First-principles data

DFT-r2SCAN predicts that an extra La atom in amorphous GeO2 (charge +1, mean over cells) (remark: a learned potential made the glass; charge or spin leaves the guest in some cells) has a Bader charge of La at the transition state of migration of 2.29 e, a saddle-point net spin moment for migration of 0.0 μ_B, a distance from La to its nearest atom at the transition state of migration of 2.10 Å and a glass strain energy at the top of the migration barrier of 7.76 eV.